First-principles data

Crystal  Space group  Case  Method  Remark  Result
Ba7Bi8O24  R32  -  r2SCAN+rVV10, for the best-conducting or the mean polarisation  -  ħω_p of the lowest plasmon (most conductive polarisation or polarisation average) 1.74 eV
Sr3Ca2YAlSn5O18  P3  -  HSE  -  cell volume per atom 14 Å3/atom
CuPb2  P4_2/mnm  -  r2SCAN, from the optical spectrum  -  Drude plasma frequency 6.73 eV
Zr2Nb2In  P4/nmm  -  GGA-PBEsol  -  logarithmic average phonon frequency ω_log 12.0 meV; λL (clean limit) 63 nm; ξ0 (clean limit) 35 nm; superconducting gap anisotropy on the Fermi surface 57 %; twice the first moment of the Eliashberg function α²F(ω) 227 meV²
BeSiO3  Ibam  temperature: 300  r²SCAN  -  lattice thermal conductivity along [001] at room temperature obtained by solving the BTE with r2SCAN force constants 30.15 W/(m·K)
Sr3In4Ga2As6  P63mc  gap: HSE06  Meep, on r2SCAN with the gap of HSE06  -  mask ΔBF between two pitches 13.6 nm; photomask dense-line image contrast 92.1 %
Ba2CaZn2As2F4  I4/mmm  gap: G0W0, wavelength: 193, thickness: 500  r2SCAN with independent particles and G0W0's gap, where absorption reaches 1 per μm  1.38 eV above the gap  absorption onset (α = 1 μm⁻¹) 3.00 eV
Be3AlPSe3  R3m  (11-20) surface  r²SCAN  -  surface energy per unit area 0.7 J/m^2
HfBeSi  P6_3/mmc  -  r²SCAN  -  formation energy from the elements -0.7 eV/atom
CsPbSb  P3m1  temperature: 600, bands: hse06, carriers: holes, doping: 19  phonons at Γ and the response to a field (r2SCAN)  -  static relative permittivity supplied to AMSET 14.5; effective polar-optical-phonon (POP) energy 11 meV
calcite-type gallium borate  -  (01-18) surface plane  r2SCAN+rVV10  -  surface energy per unit area 1.4 J/m^2
BNH  Cm  -  the Bethe-Salpeter equation (on r2SCAN's bands)  -  Bethe-Salpeter binding energy Eb of the first singlet exciton 1.230 eV; energy separation from S1 to the first bright excitonic state 0.000 meV; offset above S1 of the lowest singlet exciton that is not optically dark 0.000 meV; first bright exciton's total oscillator strength 9.63 per nm³; oscillator strength of the first bright exciton along its strongest polarization direction 28.9 per nm³; exciton singlet–triplet splitting 146.0 meV
HfTeSe  P2/m  temperature: 300, bands: hse06  Boltzmann transport with scattering in proportion to the density of states (r2SCAN's bands fitted to HSE06's, with spin-orbit coupling)  -  thermoelectric power of the undoped compound at room temperature, with relaxation time inversely proportional to the density of states 71 μV K⁻¹
distrontium cuprate (Sr2CuO3)  Immm  -  r2SCAN+U  -  frequency of the lowest Γ-point optical mode 119 cm^-1
Sr2AlRhO6  Fm-3m  -  r2SCAN, from the Fermi surface  -  average plasma frequency ωp 2.10 eV
SrAl2GeO6  R-3  -  r²SCAN  -  crystal density 4.20 g/cm³; energy relative to the most stable decomposition products 49 meV per atom; cohesion energy 5.87 eV/atom
Cu5Si  P-62m  -  r²SCAN  -  width of the energy window where the principal components of Re ε differ in sign 0.00 eV; CIELAB chroma C*ab 16; CIELAB L* 84; CIELAB a* -1; b* color value (+ yellow, − blue) 16; minimum plasma energy over polarizations 6.76 eV
MnFeNi2B4  Pmm2  -  r²SCAN  -  crystal density 7.01 g/cm³; energy relative to the most stable decomposition products 38 meV per atom; cohesion energy 5.53 eV/atom; DOS(EF) 0.31 per eV per atom
wurtzite-stannite silver zinc tin sulfide  -  -  r²SCAN  -  formation energy from the elements -0.5 eV/atom
Bi2Ge4Se7  Cm  -  r2SCAN+D4  -  crystal density 6.33 g/cm³; energy relative to the most stable decomposition products 42 meV per atom
Cu2TiTa3O11  Cc  -  r2SCAN+U  -  cell volume per atom 12 Å3/atom
hafnium selenite (Hf(SeO3)2)  P-3  -  HSE  -  calculated minimum direct band gap 5.81 eV; calculated Eg (with SOC) 5.24 eV
La2Cu2O5  Pbam  -  HSE06, on the structure from r2SCAN+U, of the electrons alone, at long wavelengths  -  refractive index anisotropy (Δn) 0.179; refractive index (RI) 2.299
Cd8SbAsP2I4  P1  -  r2SCAN+rVV10  -  crystal density 5.19 g/cm³; energy relative to the most stable decomposition products 25 meV per atom; cohesion energy 2.16 eV/atom